Simulation summary

According to DFT (r2SCAN), PrIr₂Ge₂ (P4/nmm, No. 129) has an ε″ (interband, 3 eV) of 11 and an ε″ (interband, 5 eV) of 9.0.
According to DFT (r2SCAN), BaPtAl (Pnma, No. 62) has an ε″ (interband, 3 eV) of 4.9 and an ε″ (interband, 5 eV) of 4.5.